DFT results

Ga4NAs2Sb (space group No. 82), oxygen substitutional on nitrogen, 1 in 4 by optPBE-vdW (remark: doubtful: it includes the strain energy of another functional's geometry) -> substitution energy E_sub -1.96 eV
Al2B4N5P (space group No. 146) by HSE06+D3 -> a-axis lattice constant 4.868 Å, cell length c 19.64 Å, volumetric mass density 2.451 g/cm3, ⟨d_NN⟩ 1.555 Å, average interlayer spacing 6.545 Å
Cu2Al3 (space group No. 164), lead substitutional on copper, 1 in 12 by DFT (PBEsol) -> N(E) within ~0.4 eV of E_F 0.296 states/eV per atom
Sr6N2BiSb (space group No. 225) by PET-MAD-S 1.6 (machine-learned potential) -> polycrystalline shear modulus in the Voigt-Reuss-Hill approximation 37.38 GPa, aggregate Young's modulus Y (VRH) 89.07 GPa, highest Gamma-point phonon wavenumber of the calculated cell 385.9 cm^-1, enthalpy of mixing ΔH_mix from the Pm-3m end members Sr3NBi and Sr3NSb 0.567 meV atom⁻¹, Poisson's ratio (Hill) 0.191, polycrystalline longitudinal sound velocity 4.328 km s⁻¹
SrRuP (100) surface (space group No. 129), 4.0 Å film by DFT (r2SCAN) -> ⟨d_NN⟩ 2.516 Å, extent of the slab's atomic coordinates along the surface normal 2.656 Å, closest atom–atom distance 2.238 Å
Hf4TiN4 (001) surface (space group No. 87), 6.8 Å film by TM -> N(E) within ~0.2 eV of E_F 0.408 states/eV per atom
Co2Ga2Sn (0001) surface (space group No. 164), 14.6 Å film by mBEEF -> workfunction 4.84 eV
sodium cyanamide (Na2CN2) (space group No. 12), (010) surface plane, 9.9 Å film by hybrid DFT (HSE06) -> conduction band minimum below the vacuum level 1.18 eV
TaNb14Rh (space group No. 123), neutral niobium vacancy (site 4 of 5), 32-atom cell, from the pure elements by DFT (r2SCAN) -> E_f 2.25 eV
Zr2TiGeO8 (100) surface (space group No. 44), 9.9 Å film by HISS -> calculated lowest direct bandgap 3.977 eV
CaMg2Al2N4 (space group Cm) by DFT (PBEsol) -> average volume per atom 12.0 Å³ per atom
NbPd4 (space group No. 87), neutral niobium vacancy, 40-atom cell by DFT (r2SCAN) -> average outward movement of the atoms coordinating the defect site 0.005 Å, largest host-atom relaxation distance 0.025 Å
HfZr4TiSi4 (space group No. 83), neutral interstitial boron atom, 30-atom cell by DFT (r2SCAN) -> largest host-atom relaxation distance 0.256 Å
Ga8P3As5 (space group No. 8), neutral arsenic vacancy (site 2 of 5), 32-atom cell by DFT (r2SCAN) -> calculated ε(lowest unoccupied) − ε(highest occupied) 0.000 eV
ZrSnS2Te2 (space group No. 164), neutral zirconium vacancy, 24-atom cell, from the pure elements by MACE-MPA-0 (machine-learned potential) (remark: doubtful: it includes the strain energy of another functional's geometry) -> E_f 5.68 eV
Sn2SiSeS3 (space group No. 8) by PET-OMAD-S (machine-learned potential) -> average volume per atom 26.2 Å³ per atom